First-principles data

crystalline Ti$_{3}$WC$_{4}$–Al$_{2}$O$_{3}$ interface | r2SCAN meta-GGA (remark: a learned potential made the glass; this method failed its lab check) | effective work function 4.005 eV
crystalline VN–HfSiO$_{4}$ interface | r2SCAN meta-GGA (remark: a learned potential made the glass; this method failed its lab check) | effective work function 4.267 eV
Tl$_{3}$Zr–SiO$_{2}$ interface | r2SCAN meta-GGA (remark: a learned potential made the glass) | effective work function 3.763 eV | work function of the parted electrode 3.720 eV | unrelaxed work of separation 0.074 J/m²
crystalline V$_{3}$YN$_{4}$–Al$_{2}$O$_{3}$ interface, interfacial oxygen 7 nm⁻² | r2SCAN meta-GGA (remark: a learned potential made the glass; this method failed its lab check) | effective work function 5.523 eV
crystalline HfZrC$_{2}$–HfSiO$_{4}$ interface | r2SCAN meta-GGA (remark: a learned potential made the glass; this method failed its lab check) | effective work function 4.651 eV
Zn3Cd on amorphous HfO2 | r2SCAN meta-GGA (remark: a learned potential made the glass; this method failed a lab check: effective work function on HfO₂) | effective work function 3.777 eV
LuNb on amorphous Al2O3 | r2SCAN meta-GGA (remark: a learned potential made the glass; this method failed a lab check: effective work function on HfO₂) | effective work function 3.472 eV
crystalline Zr$_{3}$TiN$_{4}$–HfSiO$_{4}$ interface, interfacial oxygen 7 nm⁻² | r2SCAN meta-GGA (remark: a learned potential made the glass; this method failed its lab check) | effective work function 4.785 eV
crystalline Rh3Mo on amorphous Al2O3 with 2 O/nm² between them | r2SCAN meta-GGA (remark: a learned potential made the glass; this method failed its lab check) | effective work function 5.174 eV
crystalline VWN2 on amorphous ZrO2 with 2 O/nm² between them | r2SCAN meta-GGA (remark: a learned potential made the glass; this method failed its lab check) | effective work function 3.970 eV
crystalline MoTaN$_{2}$–HfO$_{2}$ interface, interfacial oxygen 4.5 nm⁻² | r2SCAN meta-GGA (remark: a learned potential made the glass; this method failed its lab check) | effective work function 4.658 eV
crystalline HfC–HfO$_{2}$ interface | r2SCAN meta-GGA (remark: a learned potential made the glass; this method failed its lab check) | effective work function 4.539 eV